1. AgAlSiS4 (space group I-4): PET-OMAD-S (machine-learned potential) G_Hill 23.64 GPa, Young's modulus (Voigt–Reuss–Hill average) 59.62 GPa, single-crystal elastic constant C11 61.14 GPa, single-crystal elastic constant C12 25.61 GPa, single-crystal elastic constant C13 34.18 GPa, single-crystal elastic constant C33 65.84 GPa
2. Ni2Zn2Ge (space group P-3m1): SevenNet-0 (machine-learned potential) G_Hill 35.71 GPa, Young's modulus (Voigt–Reuss–Hill average) 97.93 GPa, single-crystal elastic constant C11 184.6 GPa, single-crystal elastic constant C12 119.3 GPa, single-crystal elastic constant C13 87.55 GPa, single-crystal elastic constant C33 184.6 GPa
3. Zr5Al (space group Cmmm): PET-MAD-S 1.6 (machine-learned potential) G_Hill 27.07 GPa, Young's modulus (Voigt–Reuss–Hill average) 73.35 GPa, largest normal-mode wavenumber at the simulation cell's Brillouin-zone center 236.6 1/cm, VRH Poisson's ratio 0.355, polycrystalline longitudinal elastic wave velocity vl 4.447 km s⁻¹, transverse wave speed cT in a polycrystalline solid 2.110 km s⁻¹
4. Mg3Zn4S5Se2 (space group R3m): PET-OMAD-S (machine-learned potential) G_Hill 22.17 GPa, Young's modulus (Voigt–Reuss–Hill average) 59.43 GPa, single-crystal elastic constant C11 95.06 GPa, single-crystal elastic constant C12 47.79 GPa, single-crystal elastic constant C13 39.30 GPa, single-crystal elastic constant C33 115.3 GPa